Calculated properties

Compound; Space group; Case; Theory; Remark; Result
monoclinic ZrO2; -; N-for-O substitution, on the O site with 3 Zr neighbours at a mean 2.09 Å, net spin 1 μB at charge +2 and 0 μB at charge +1, in a metastable form at charge +1; DD-r2SCAN; "it has rearranged away from the named sites; one charge is never the lowest (negative U); the host also self-traps holes; such values missed their lab check"; "photon energy of vertical emission on hole capture at charge +1, if radiative 0.84 eV; E_abs for hole photoemission to the valence band from q = +2 (vertical) 3.92 eV"
amorphous In-Ga-Zn oxide (In:Ga:Zn = 2:1:3); -; Zn atom (bonded to 4 O at 1.99 to 2.10 Å), defect-free, quenched sample 6; LAK on r2SCAN geometries; "such values missed their lab check; a learned potential made the glass"; ⁶⁷Zn quadrupole coupling C_Q (eQV_zz/h) -21.8 MHz
isolated Cr adatom on W(100); -; -; r2SCAN+rVV10; "functionals disagree on its spin; the slab's magnetism may be an artefact"; "shortest distance to an W atom at the most stable adsorption site 2.62 angstrom; adatom z coordinate at its ground-state site, with the clean surface's topmost atom at z = 0 1.44 angstrom; QTAIM (Bader) charge at the minimum-energy site 0.12 e; absolute value of the Hirshfeld-projected spin moment on the adatom, most stable site 3.47 μB"
AlTi2N; #194; Nb interstitial defect; PBEsol on r2SCAN geometries; "not checked against measurements; it pushes an atom of Al off its site"; heat of solution of Nb from bulk niobium 3.45 eV
InP(110) + 1.4 Br/nm² (adsorbed on the bare surface); -; removal of one surface atom as InBr(g), 1.47 nm² cell; r2SCAN+rVV10; "not checked against measurements; an upper bound"; ΔE_removal at the most favorable site found, with any ligands drawn from the surface 2.82 eV
hexagonal BN; -; complex formed by a Be-for-B substitution and a C-for-B substitution, at the measured lattice, charge -1, spin 1/2, about Cs symmetry, nucleus: N with 1 C at 1.42 Å and 2 B at 1.44 to 1.48 Å, 1.42 Å from the atom with the most spin; PBEsol on HSE06 geometries; -; "a_iso(¹⁴N) -5.82 MHz; ¹⁴N dipolar HFCC A_dip (A∥ = A_iso + 2A_dip) 0.57 MHz; ¹⁴N NQCC 2.17 MHz; site spin magnetisation (Voronoi-cell integration) 0.020 electrons"
ferroelectric orthorhombic ZrO2 (space group Pca21) with 3.12% of the anion sites occupied by S; -; stress-free, Zr32O62S2 cell, uniform polarization reversal with oxygen crossing the cation planes, through Pbcm; r2SCAN+rVV10; -; "volume per cation at the transition state 33.84 Å^3; calculated electronic band gap (at the transition state) 2.91 eV"
4H-SiC; #186; complex formed by a Ga-for-Si substitution and a S-for-C substitution, 4H polytype, charge 0, spin 1/2, on the hexagonal site of C and the hexagonal site of Si, about C1 symmetry; PBEsol on HSE06 geometries; "may not be the lowest state of this charge; the cell is far too small for this state; sensitive to the k-mesh"; "spin population summed over all C atoms 0.27 electrons; spin population summed over all Ga atoms 0.00 electrons; spin population summed over all S atoms 0.02 electrons; spin population summed over all Si atoms 0.70 electrons"
periodic bulk crystal of SnF4; I4/mmm; etch reaction SnF4(s) + 4 HBr(g) → SnBr4(g) + 4 HF(g); rev-vdW-DF2//r2SCAN+rVV10; only r2SCAN+rVV10 has a lab check's verdict; overall reaction energy per removed atom -0.71 eV
amorphous In-Ga oxide (In:Ga = 1:2); -; "Ga atom (neighbours O at 1.89, 1.91, 1.92, 1.98 and 1.99 Å; nearest metal Ga at 2.94 Å), defect-free, quenched sample 6"; LAK ΔSCF on r2SCAN geometries; "not checked against measurements; a learned potential made the glass"; Ga 2p core-level binding energy shift relative to the Ga average in the defect-free film -0.53 eV
outward fluorine transport at the (111)-oriented molybdenum surface; -; 1.9 F atoms/nm², from its most stable site 2.15 to 4.3 Å deep to that up to 2.15 Å deep; RPBE + harmonic transition-state theory on rescaled rev-vdW-DF2 geometries and vibrations; not checked against measurements; "log₁₀[k(200 °C)/s⁻¹] 9.5; log₁₀[k(300 °C)/s⁻¹] 10.1; log₁₀[k(400 °C)/s⁻¹] 10.6"
Co at the coincidence interface of Ir(111) with bcc Ta(110); -; substituting on the most compressed Ir site, one solute atom per 0.77 nm², matched at 6:5 surface cells, rotated by 19.5°, Ta strained by 0.8% and -1.3%; r2SCAN meta-GGA; "not checked against measurements; an idealized interface, with no sites tried inside the Ta"; dopant or impurity segregation energy, bulk Ir substitutional site as zero (negative if trapped) -0.05 eV
Zn2SnO4 (P4122) doped with 1.5×10^21 cm^-3 Mo on Zn sites (6.25% substitution); -; periodic array of neutral dopants, site beside 6 O, at the undoped r2SCAN lattice, no spin-orbit coupling; LAK on r2SCAN geometries; the same calculation in HSE06 missed its lab check; "increase in the optical gap ΔEg,opt (undoped host, rigid bands, equal electron density) 1.357 eV; optical effective mass of the undoped host in the rigid-band approximation at the same electron concentration 0.466 m_0; unscreened plasmon energy of the undoped host at matched electron density in the rigid-band approximation (RBA) 2.14 eV"
an adatom of F on free-standing monolayer 2H-WTe2; -; -; dielectric-dependent range-separated hybrid r2SCAN; such values missed their lab check; "(1+/1−) CTL above the VBM 0.64 eV; (1+/1−) CTL below the CBM 1.26 eV; (+1/-1) charge transition level relative to the vacuum level -4.56 eV"
8-formula-unit perovskite SrZrO3 cell containing 1 Bi and 1 Na in place of Sr atoms; -; lowest arrangement found, stress-free, space group Pm, pseudocubic axes a ≤ b ≤ c, single domain at 0 K and fixed strain; DFT-LDA; "not checked against measurements; functionals give different space groups; the cell is polar, so this may be a frozen ferroelectric's response"; "ΔD/(ε0 ΔE) along b between E = ±1 MV/cm 78.9; ΔPb from 0 to 1 MV/cm (E ∥ b) 6.90 μC/cm2; Wst (1 MV/cm, E ∥ b) 3.91 J/cm³"
reaction Ru(PhEt)(chd)* → Ru(cyclo[C(CH2CH2)CHCHCHCHCH])(chd)* + H* on Ru(10-15) precovered with 11.8 H per nm²; -; 1.69 nm² cell, PhEt: ethylbenzene, chd: 1,3-cyclohexadiene; harmonic transition-state theory on RPBE//rev-vdW-DF2; "any barrier to entering the layer is left out; may be too fast, as any rise to the separated fragments isn't counted"; log10(reaction probability per collision from the gas) at 300 °C, site blocking by the layer ignored -12.6
AlN(0001) with 75% of the surface Al atoms terminated by OH and 25% by H2O, after adsorption of 1.0 HCl/nm²; -; 1.00 nm² cell; r2SCAN+rVV10; "a rebuilt layer, which a real surface needn't reach; the polar slab has an unscreened field; the starting surface has a lower form"; "mean atoms-in-molecules (AIM) charge by Bader partitioning for added Cl with Al coordination number 1 -0.84 e; d_Cl-Al (avg.), added Cl bound to 1 Al 2.145 angstrom"
sinoite (Si2N2O); -; P-for-Si substitution, net spin 0 μB at charge -1 and 1 μB at charge -2; DD-r2SCAN; "it has rearranged away from the named sites; one charge is never the lowest (negative U); other motions may carry the capture; one vibration describes it poorly; from an extrapolated curve; such barriers missed their lab check, and real ones can be far lower"; Marcus barrier for valence-band hole capture by the -2 charge state 2.22 eV
Zn-site-doped ZnTe (F-43m) with 2.8×10²⁰ Na atoms per cm³ (1.56% of that sublattice); -; periodic array of neutral dopants, at the undoped r2SCAN+rVV10 lattice, no spin-orbit coupling; TASK on r2SCAN geometries; the same calculation in HSE06 missed its lab check; "doping-induced increase in optical bandgap 0.171 eV; optical m* for p-type carriers 0.569 m_0; unscreened plasma frequency 0.821 eV"
Al2O3 on (0001) GaN; -; "Al atom (bonded to 4 O at 1.75 to 1.89 Å; 2.4 Å from the defect's centre; 2.2 Å into the amorphous Al2O3 from the interface at the Ga face (0001) of GaN) at an O vacancy with added H (charge +1; 0.7 Å into the amorphous Al2O3 from the interface at the Ga face (0001) of GaN) in a stack"; PBEsol ΔSCF on HSE06 geometries; "atoms' shifts narrowly missed their lab check; one small model of the interface; the glass has partly ordered; the frozen core made Al's shifts 12% off in test molecules"; "Al 2p core-level shift with respect to the mean binding energy in the interior of a-Al2O3 without the defect 0.61 eV; initial-state contribution to the Al 2p core-level shift relative to the mean line position inside defect-free amorphous Al2O3 0.75 eV; Al 2p CLS, screening part (ref. mean line inside defect-free a-Al2O3) -0.14 eV"
polar orthorhombic (Pca21) HfO2 with Ti on 6.25% of the cation sites; -; clamped to the polar phase's (111) plane at -2% biaxial strain, in its own lowest orientation, one quasi-random Hf30Ti2O64 cell; HSE06 on r2SCAN+rVV10 geometries; not checked against measurements; "highest occupied level relative to that of the polar Pca2_1 film, aligned at the anions 0.00 eV; conduction-band-minimum shift from the polar Pca21 film's value, anion-aligned 0.00 eV"
α-cristobalite SiO2(101) surface with 4.9 single silanol groups per nm²; -; band of the O-H stretch of OH bonded to Si (2 modes per cell) at the reacting site after the step O-Hf(C5H5)2Cl* + H2O → O-Hf(C5H5)2(OH)* + HCl (earlier: HfCp2Cl2 binds at O-H and loses Cl as HCl), 1.6 nm² cell; DFT (PBEsol); "not checked against measurements; another conformer than in r2SCAN+rVV10; the product may have lower forms"; IIR per cell (E ⊥ surface) 34 km/mol
Ruddlesden-Popper phase Sr4Zr3O10; -; (001) film at -2% biaxial strain, space group P21/c, the ideal Ruddlesden-Popper cell's axes a ≤ b; DFT (PBEsol); "the same calculation in r2SCAN+rVV10 missed its lab check; the Ruddlesden-Popper cell can't hold tilts that may lower it; r2SCAN+rVV10 missed a lab check of how strain shifts anatase's soft mode"; "soft-mode frequency along the a axis 78 1/cm; soft-mode wavenumber along b 78 1/cm; frequency of the soft mode polarized along c 155 1/cm; soft-mode fraction of the ionic dielectric constant along a 0.10; fractional soft-mode contribution to ε_ion along b 0.10; fraction of the c-axis ionic permittivity due to the soft mode 0.13"
aqueous conversion of [Zr(C6H5O)(OH)3(H2O)2] (distorted octahedral, singlet, ligand bound by 1 phenolic O) to [Zr(C6H5O)(OH)3(H2O)3] (pentagonal bipyramidal, singlet, ligand bound by 1 phenolic O); -; "balanced by liquid water; ligand, in any protonation state: phenolate"; LC-ωPBE-D3(BJ)/SMD//B3LYP-D4 with no outer waters; not checked against measurements; standard-state Gibbs free energy change (25 °C) 42.5 kJ/mol
surface reaction CH3CCH2_ads → CH3CCH_ads + H_ads on C54-type TiSi2(131) terminated by both Si and Ti atoms (axis convention a < b < c); -; -; optB88-vdW//rev-vdW-DF2; not checked against measurements; reaction energy with each species adsorbed separately -0.12 eV
HF + Zn(OH)(SeH)(H2O)2 reaction yielding ZnF(OH)(H2O)2 + SeH2 in water; -; undissociated molecules at 1 mol/L in pure water, no explicit solvent; PBE0-D3(BJ)/SMD//B3LYP-D4; "checked against only a few measurements; the continuum hydrates HF too weakly"; ΔG at 25 °C 18.1 kJ/mol
β-Si3N4(0001) with 6.0 NH2/nm² and 6.0 NH/nm²; -; "band of the twist of NH2 bonded to Hf and Si (mixed with the rock of NH2 bonded to Hf and Si; the lower in wavenumber of 2 such; one mode per cell) at the reacting site before the step N-HfCl2(NH2)* + NH3 → N-HfCl(NH2)2* + HCl (earlier: HfCl4 binds at N-H and loses Cl as HCl, then NH3 replaces the grafted group's Cl with NH2, releasing HCl), 1.5 nm² cell"; DFT (PBEsol); "not checked against measurements; rough, from few k-points"; in-plane infrared intensity Ix + Iy per cell 46 km/mol
α-Al2O3; -; Ag-for-Al substitution, net spin 2 μB at charge 0 and 1 μB at charge -1; HSE06 hybrid DFT; such values missed their lab check; emission FWHM at 0 K for hole capture in charge state -1 0.63 eV
reaction SiH3Cl* → SiH3* + Cl* on Ni/Si-terminated NiSi(111) with 1.9 dmap (1-dimethylamino-2-propoxide) per nm² preadsorbed; -; 1.54 nm² cell, dmap: 1-dimethylamino-2-propoxide; r2SCAN+rVV10//rev-vdW-DF2; "the same calculation in rev-vdW-DF2 missed its lab check on clean surfaces' barriers; the layer has a lower arrangement that the search missed; the barrier may be too low, as DFT didn't follow the whole path"; "forward barrier Ea,fwd, referenced to the adsorbed reactant 0.11 eV; reverse Ea relative to isolated adsorbed products 1.26 eV; transition-state energy referenced to the vapor-phase reactant -0.74 eV"
amorphous In2O3; -; In atom (bonded to 6 O at 2.09 to 2.34 Å), defect-free, quenched sample 6; r2SCAN with semicore states; "such values missed their lab check, which had only other elements; a learned potential made the glass"; ¹¹⁵In NMR quadrupolar coupling parameter C_Q 171 MHz
H interstitial in an amorphous Sn-Zn mixed oxide (Sn:Zn = 1:2 by moles of metal); -; 154-atom sample no. 2, Fermi level at the conduction band minimum, against ½H2; HSE06 (relaxed in HSE06); "a learned potential made the glass; the activation energy is too high, to judge by measurements on In-Ga-Zn oxides"; formation plus migration energy for long-range diffusion, from the lowest-energy site, charge state +1 0.14 eV
aqueous conversion of [Te(C4H4O6)(OH)2] (seesaw, singlet, ligand bound by 1 alcohol O and 1 carboxyl O, protonated at alcohol O and carboxyl O) to [Te(C4H4O6)(OH)2(H2O)] (square pyramidal, singlet, ligand bound by 1 alcohol O and 1 carboxyl O, protonated at alcohol O and carboxyl O); -; "balanced by liquid water; ligand, in any protonation state: L-tartrate"; r2SCAN-D4/SMD//B3LYP-D4 with no outer waters; not checked against measurements; standard-state Gibbs free energy change (25 °C) 8.8 kJ/mol